When vacancy-mediated Sb diffusion in RhAl [Pm$\bar{3}$m] (on Al's site, paired with a vacancy of Al) is calculated with r²SCAN, the Bader charge on Sb in the most stable configuration is 0.56 e, the magnetic moment of Sb in the lowest-energy state is 0 μB, the relaxation volume in the lowest-energy state is 2.3 Å³, the closest Sb-Rh contact in the lowest-energy structure is 2.58 angstrom and the closest Sb-Al contact in the lowest-energy structure is 3.04 angstrom.
When amorphous TiSi with one added Sb atom (relaxed from the largest voids, mean over sites) is calculated with r²SCAN (remark: a learned potential made the glass), the Bader charge of Sb at the saddle point of the lowest-barrier hop is -0.77 e, the volume of the Bader basin of Sb at the easiest hop's saddle is 24.0 Å³, the local magnetic moment of Sb at the transition state of the lowest-barrier jump is 0 μB and the NN distance of Sb (saddle point, lowest-barrier hop) is 2.60 angstrom.
When substitutional Sb in Ta [Im$\bar{3}$m] is calculated with r²SCAN, the Sb Bader charge is -1.02 e, the local magnetic moment on Sb is 0 μB, the relaxation volume ΔV$_{rel}$ is 2.8 Å³ and the d$_{min}$(Sb-Ta) is 2.94 angstrom.
We ran r²SCAN on a Sb dopant on an O site in IrO$_2$ [P4$_2$/mnm] and found that its Sb Bader charge is 1.59 e, its local magnetic moment on Sb is 0 μB, its relaxation volume ΔV$_{rel}$ is 17.9 Å³, its d$_{min}$(Sb-O) is 2.08 angstrom and its d$_{min}$(Sb-Ir) is 2.36 angstrom.